## Ir(PF3)2 + PF3 dissociation channel of the isolated Ir(PF3)3 molecule
PBE0-D3(BJ)//ωB97X-D3(BJ) results
remark: not checked against measurements
BDE at 0 K: 2.00 eV

## gas-phase bond fission of InHF yielding InF + H
CCSD(T)//ωB97X-D3(BJ) results
remark: not checked against measurements
BDE at 0 K: 0.64 eV